Simulation summary

formula & symmetry & system & theory & remark & result \\
\hline
quartz (SiO$_2$) & P3$_2$21 & Zr-Zr pair (Zr$_\text{Si}$–Zr$_\text{Si}$), charge +1, spin 1/2, about C1 symmetry, nucleus: O with 1 Si at 1.62 Å and 1 Zr at 1.93 Å, 2.47 Å from the atom with the most spin & HSE06 & - & principal ¹⁷O hyperfine value (smallest in size) -7.38 MHz; principal ¹⁷O hyperfine value (middle in size) -7.90 MHz; principal ¹⁷O hyperfine value (largest in size) -42.5 MHz; core-polarization part of the isotropic ¹⁷O hyperfine coupling 9.44 MHz \\
Si(001)-2×1 surface without adsorbates & - & band of the rock of SiH2 bonded to C and Ge (mixed with the rock of CH3 bonded to Si; one mode per cell) at the reacting site after the step SiH3CH3(g) → SiH2CH3* + H* (at neighbouring atoms of two dimers in one row (bare Ge and bare Ge)), 2.4 nm² cell & r²SCAN+rVV10 & not checked against measurements; the product may have lower forms & infrared intensity (per cell, field normal to the surface) 0.0 km/mol \\
Mg interstitial in a-ZrSiO$_4$ & - & Fermi level at mid-gap & r2SCAN & not checked against measurements; a learned potential made the glass & most stable charge state 2 e \\
interstitially incorporated O$_2$ molecule in amorphous indium-gallium oxide (In:Ga molar ratio of 1:5) & - & at a site beside a void where it rests at charge 0 as a triplet O2 molecule, with O bonded to In at 2.55 Å, and O bonded to no metal & HISS & a learned potential made the glass; not checked against measurements, and a related check on crystals missed; one site in one model; includes a lasting rearrangement of the glass & transition level below conduction band (0/-2) 1.41 eV; transition level below conduction band (0/-1) 1.59 eV \\
B1 N1 & F-43m & substitutional Zn on the B site, charge +1, spin 1, about C3v symmetry, nucleus: B with 4 N at 1.56 to 1.57 Å, 2.78 Å from the atom with the most spin, mean of 6 alike & r²SCAN on HSE06 geometries & - & quadrupole coupling eQVzz/h of ¹¹B -0.09 MHz; net spin on the atom (in its Voronoi cell) -0.002 electrons \\
rock-salt MgO & - & Ti-vacancy pair (Ti$_\text{Mg}$–V$_\text{O}$), charge +1, spin 1/2, about C2v symmetry, nucleus: O with 6 Mg at 2.07 to 2.11 Å, 4.67 Å from the atom with the most spin, mean of 2 alike & r²SCAN on HSE06 geometries & in a test radical the isotropic part was over 25% off the all-electron value & isotropic ¹⁷O hyperfine coupling a 3.15 MHz; axial ¹⁷O hyperfine coupling b (A∥ = a + 2b) 0.27 MHz \\
dissociation of adsorbed HCHO into adsorbed HCO and H on N(CH$_3$)$_2$-precovered Mo(110) (4.5 N(CH$_3$)$_2$ per nm²) & - & 1.12 nm² cell & harmonic transition-state theory on r²SCAN+rVV10//rev-vdW-DF2 & the same calculation in rev-vdW-DF2 missed its lab check on clean surfaces' barriers; the layer rearranges into a higher form than its reference, and a lower one may exist; any barrier to entering the layer is left out & log10 of the reaction probability per collision from the gas (300 °C, if the layer doesn't block it) 0.0 \\
the aqueous cleavage of the Si-C bond of SiF3-CH2SiH3 (a cluster model of SiC or SiCO) by water (helped by ethylenediamine) & - & 3 further explicit waters, etchant at 1 mol/L, associative path & r²SCAN-D4/SMD//B3LYP-D4 & this method missed its lab check; the change with temperature is unreliable & log10 of the Eyring rate per bond in s⁻¹ (80 °C, 1 mol/L of etchant) -5.7 \\
HfSiO$_4$ & I4$_1$/amd & Ti-vacancy pair (Ti$_\text{Hf}$–V$_\text{Si}$), charge -3, spin 1/2, about Cs symmetry, nucleus: Hf with 8 O at 1.92 to 2.36 Å, 4.5 Å from the atom with the most spin & r²SCAN on HSE06 geometries & - & net spin on the atom (in its Voronoi cell) 0.002 electrons \\
Al$_3$Ir & P6$_3$/mmc & free-standing [2$\bar{1}$$\bar{1}$0] NW (diameter 0.43 nm), 4 atoms per repeat, as Al3Ir & RPBE on rescaled r²SCAN geometries & run without spin, though it may be magnetic & density of states at the Fermi level 0.766 states/(eV atom) \\
unsupported 6-cation-layer (100) slab cleaved from ferroelectric o-HfO$_2$ (Pca21) & - & polar axis c, 1×2 cell, bare, doped with 1 Ce for Hf per 51 Å² cell, dopants in the second cation layer & r²SCAN+rVV10 & not checked against measurements & solution energy (taking up fluorite CeO2 and giving off monoclinic HfO2) 0.564 eV per Ce; change on doping in the vacuum-level step (face near the dopants minus far face) -0.11 eV \\
4H-SiC:Ti (P63mc, [Ti] = 3.0×10²¹ cm⁻³, 6.25% of C sites) & - & periodic array of neutral dopants, site beside 4 Si (quasi-cubic), at the undoped r2SCAN lattice, site symmetry m, no spin-orbit coupling & LAK on r²SCAN geometries & not checked against measurements; the structure may be peculiar to so small a cell & theoretical mean energy of the lowest impurity band in the gap (above the valence band edge) 0.92 eV; theoretical bottom of the lowest impurity band in the gap (above the valence band edge) 0.54 eV; theoretical top of the lowest impurity band in the gap (above the valence band edge) 1.22 eV; filling of the lowest impurity band in the gap 100 %; share on Ti of the lowest impurity band in the gap 36 %; share on Ti's neighbors of the lowest impurity band in the gap 33 % \\
C & Fd-3m & Be on C's site next to S on C's site, charge -1, spin 1/2, about Cs symmetry, nucleus: C with 4 C at 1.53 to 1.56 Å, 2.48 Å from the atom with the most spin, mean of 2 alike & PBEsol on HSE06 geometries & - & isotropic ¹³C hyperfine coupling a 43.3 MHz; axial ¹³C hyperfine coupling b (A∥ = a + 2b) 0.48 MHz; net spin on the atom (in its Voronoi cell) 0.021 electrons \\
beta-Si$_3$N$_4$ & - & Tc-for-Si substitution (Tc$_\text{Si}$), net spin 2 μB at charge +1 and 1 μB at charge 0 & HISS & such barriers missed their lab check, and real ones can be far lower & classical capture barrier from the configuration-coordinate curves (hole capture at charge 0) 0.72 eV; Marcus capture barrier (hole capture at charge 0) 0.67 eV \\
zinc-blende AlAs & F$\bar{4}$3m & Si-Te pair (Si$_\text{Al}$–Te$_\text{As}$), charge 0, atom: Te with 3 Al at 2.63 to 2.64 Å, part of the defect & HSE06 ΔSCF on r²SCAN geometries & such values missed their lab check, which had only other elements; one k-point can split like atoms by about 0.3 eV & core-level Te 3d binding-energy shift (relative to Te on As's site at charge +1) -0.93 eV \\
gas-phase reaction Hf(MeCp)2(CH3)2 + cyclo[CH2SiH2CH2SiH2] → Hf(CH2SiH2CH2SiH2(cyclo[CHCHCHCHC(CH3)]))(MeCp)(CH3)2 & - & second reactant: a molecular model of a carbosilane ring of two Si; surface modeled: a low-k organosilicate & transition-state theory with Eckart tunneling on PBE0-D3(BJ)//ωB97X-D3(BJ) & not checked against measurements; another of the model's groups binds in the highest saddle, which may lie too low; part of the path wasn't followed, so the barrier may be higher & log10 of the rate constant in cm³ molecule⁻¹ s⁻¹ (100 °C, high-pressure limit) -44.5; log10 of the rate constant in cm³ molecule⁻¹ s⁻¹ (200 °C, high-pressure limit) -38.6; log10 of the rate constant in cm³ molecule⁻¹ s⁻¹ (300 °C, high-pressure limit) -34.6; log10 of the rate constant in cm³ molecule⁻¹ s⁻¹ (400 °C, high-pressure limit) -31.8 \\
interstitial H in amorphous In-Sn oxide (In:Sn = 5:1) & - & 155-atom sample no. 4, Fermi level at the conduction band minimum, against ½H2 & HSE06 (relaxed in HSE06) & a learned potential made the glass; the activation energy is too high, to judge by measurements on In-Ga-Zn oxides & lowest formation energy plus long-range migration barrier (charge +1) -0.32 eV \\
monoclinic Ga$_2$O$_3$ & - & Cl-Zn pair (Cl$_\text{O}$–Zn$_\text{Ga}$), charge 0, on the O site with 3 Ga at 1.84 to 1.94 Å and the Ga site with 4 O at 1.84 to 1.87 Å, atom: Zn with 3 O at 1.86 to 1.89 Å and 1 Cl at 2.35 Å, part of the defect & r²SCAN ΔSCF & such values missed their lab check, which had only other elements & core-level Zn 2p binding-energy shift (relative to Zn on Ga's site at charge -1) 0.99 eV; initial-state part of the Zn 2p shift (relative to Zn on Ga's site at charge -1) 1.49 eV; final-state (screening) part of the Zn 2p shift (relative to Zn on Ga's site at charge -1) -0.50 eV \\
diffusion of the interstitial H in bulk C54 TiSi2 & - & - & r²SCAN+rVV10 & the same calculation in r2SCAN missed its lab check & migration barrier 0.40 eV \\
OsAl & Pm$\bar{3}$m & vacancy-mediated migration of Ir, on Al's site, paired with a vacancy of Al & RPBE on r²SCAN geometries & not checked against measurements; an upper bound; activation energies built on it missed their lab check & migration barrier (in all three dimensions) 4.36 eV; top of the highest hop in which the guest moves (above the lowest guest-vacancy pair) 2.32 eV \\
gaseous GaH2(OH) & - & name: dihydrido(hydroxo)gallium & binary-encounter-Bethe (BEB) theory on Hartree-Fock orbitals with an ωB97M-V threshold & this method missed its lab check & peak total electron-impact ionization cross section 5.41 Å² \\
clean Co(0001) & - & surface Co atom (bonded to 9 Co, and to P of the adsorbate; level with the adsorbate-free surface's top heavy atom; one of 3 alike) beside reacted PCl3 (split into P (on Co) and 3 × Cl (on Co)), coverage 1.19 per nm² & r²SCAN ΔSCF on r²SCAN+rVV10 geometries & its lab check passed, but had no case like this; its calibration, in a metal, may not carry over; other products may be lower; about the mean of a spin-split line & core-level Co 2p3/2 binding energy (from the Fermi level, calibrated to one measured line) 778.34 eV \\
non-crystalline In–Ga–Zn oxide with [In]:[Ga]:[Zn] = 2:1:2 & - & Ga atom (bonded to 4 O at 1.80 to 1.89 Å) (the 2nd highest in coupling of 3 such), defect-free, quenched sample 6 & HSE06 on r²SCAN geometries & such values missed their lab check; a learned potential made the glass; the sign means little, as η is near 1 & quadrupole coupling C_Q of ⁷¹Ga 16.2 MHz \\
non-crystalline In–Ga–Zn oxide with [In]:[Ga]:[Zn] = 3:1:2 & - & O atom (bonded to 2 In, 1 Ga and 1 Zn; 2.71 Å from the defect) at an O vacancy with one H 2.3 Å away (charge -1; as H on metal; the missing O was bonded to 3 In and 1 Ga; the metals nearest to the vacant site are Ga at 1.8 Å, In at 2.1 Å, In at 2.3 Å, In at 2.7 Å and Zn at 3.0 Å) & r2SCAN & not checked against measurements; a learned potential made the glass; the structure isn't a minimum in HSE06; it may ionize in a larger cell; metals trap two of the electrons, and in HSE06 such forms are almost never as stable as charge +1; without the cell's charged background, about 0.2 eV higher per unit of positive charge; with the core hole its sign may differ & initial-state O 1s binding-energy shift (relative to its element's mean in the defect-free film) -0.31 eV; initial-state O 1s binding-energy shift (relative to the same atom without the defect) 0.14 eV \\